| Formula | Case | Method | Remark | Result |
|---|---|---|---|---|
| gaseous MoBr2(CO)3 | name: dibromotricarbonylmolybdenum | ωB97M-V without VV10//ωB97X-D3(BJ) | a ground state's spin is unsure | magnitude of the dipole moment 1.34 D |
| isolated neutral Mn–Ta diatomic system | μ < 0 if Ta is δ−, lowest-energy electronic solution found | scalar-relativistic r²SCAN | - | dipole moment at a separation of 1.3 Å -0.55 D; dipole moment at a separation of 1.4 Å -0.74 D; dipole moment at a separation of 1.5 Å -0.95 D; dipole moment at a separation of 1.6 Å -0.90 D; dipole moment at a separation of 1.8 Å -0.14 D; dipole moment at a separation of 2 Å 0.23 D |
| isolated neutral Al–Ba diatomic system | μ < 0 if Ba is δ−, lowest-energy electronic solution found | scalar-relativistic r²SCAN | - | dipole moment at a separation of 0.25 Å 0.25 D; dipole moment at a separation of 0.3 Å -0.73 D; dipole moment at a separation of 0.35 Å -2.28 D; dipole moment at a separation of 0.4 Å -3.47 D; dipole moment at a separation of 0.45 Å -1.50 D; dipole moment at a separation of 0.5 Å -2.03 D |
| gaseous SiI4 | name: silicon tetraiodide | ωB97M-V without VV10//ωB97X-D3(BJ) | - | magnitude of the dipole moment 0.00 D |
| gaseous Mg(allyl)2 | name: bis(allyl)magnesium | ωB97M-V without VV10//ωB97X-D3(BJ) | - | magnitude of the dipole moment 0.63 D |
| gaseous Cu(nacnac)(PF3) | nacnac: N,N'-dimethyl-2,4-pentanediiminato | PBE0-D3(BJ) | - | magnitude of the dipole moment 1.50 D; energy of the highest-lying occupied molecular orbital -5.42 eV; calculated frontier orbital energy gap 4.48 eV; ZPVE 537.3 kJ mol⁻¹; standard-state entropy at 298 K 555 J/(mol K); harmonic vibrational frequency of the most intense IR band 878 cm⁻¹ |
| gaseous Hf(NHSiH2NHSiH2Cl)Cl3 | - | ωB97X-D3(BJ) | - | permanent electric dipole moment (μ) 3.48 D |
| gaseous Ga(C7H9N)Cl2H (C7H9N has SMILES Cc1cncc(C)c1) | from the crystal with space group P21/c, 4 formula units per primitive cell | rev-vdW-DF2 | - | net dipole moment 9.49 D; lowest harmonic vibrational frequency 13 cm⁻¹; ⟨Ga–Cl⟩ 2.192 Å; ⟨Ga–N⟩ 2.074 Å |
| gaseous Pt(acac)2 | acac: acetylacetonato | PBE0-D3(BJ) | - | magnitude of the dipole moment 0.00 D; energy of the highest-lying occupied molecular orbital -5.95 eV; calculated frontier orbital energy gap 4.65 eV; ZPVE 598.5 kJ mol⁻¹; standard-state entropy at 298 K 539 J/(mol K); harmonic vibrational frequency of the most intense IR band 1628 cm⁻¹ |
| an isolated pair of neutral Ca and Bi atoms | lowest electronic state found, positive if the Bi end is positive | scalar-relativistic r²SCAN | - | dipole moment at a separation of 2.2 Å -6.94 D; dipole moment at a separation of 2.4 Å -5.72 D; dipole moment at a separation of 2.6 Å -6.35 D |
| gaseous Sc(acac)3 | acac: acetylacetonate | PBE0-D3(BJ) | - | μ_D 0.05 D; highest occupied molecular orbital (HOMO) level -6.43 eV; calculated HOMO-LUMO gap (E_LUMO − E_HOMO) 5.08 eV; zero-point vibrational energy 887.8 kJ mol⁻¹; S_m° (T = 298 K) 724 J/(mol K) |
| isolated neutral S–Sc diatomic system | μ < 0 if Sc is δ−, lowest-energy electronic solution found | scalar-relativistic r²SCAN | - | dipole moment at a separation of 1.6 Å 2.72 D; dipole moment at a separation of 1.8 Å 3.69 D; dipole moment at a separation of 2 Å 4.63 D |